Q: What does r2SCAN+rVV10 give for Pb₂TiO₄ [Pnma]?
A: The density is 7.15 g/cm³, the energy above competing phases is 130 meV/atom and the cohesive energy is 5.31 eV/atom.